First-principles data

HfPt2O6 [#58] | r2SCAN, quasi-harmonic to first order | r2SCAN Grüneisen parameter γ at 300 K 0.82 | constant-volume thermal pressure coefficient at 300 K from the r2SCAN functional 2.18 MPa/K
Si3PON5 [P1] | r2SCAN, quasi-harmonic to first order | r2SCAN Grüneisen parameter γ at 300 K 0.27 | constant-volume thermal pressure coefficient at 300 K from the r2SCAN functional 0.51 MPa/K